DFT results

We ran r²SCAN + T-matrix and Boltzmann transport on Zn on C's site in 3C-SiC (F-43m) (charge +4, Zn relaxed off the site, like an interstitial beside a vacancy, no free-carrier scattering) (remark: this method missed its lab check on dopants that give free carriers; the defect's scattering is probably a little low; may not be converged in the phonon mesh) and found that its lattice thermal conductivity (LTC) with 1 × 10^17 defects/cm^3 at T = 300 K is 501 W/mK, its 300 K lattice thermal conductivity at a defect density of 1E18 cm-3 is 472 W/mK, its lattice heat conductivity for 1 × 10¹⁹ defects per cubic centimeter at 300 K is 353 W/mK and its 300 K lattice thermal conductivity at a defect density of 1E20 cm-3 is 172 W/mK.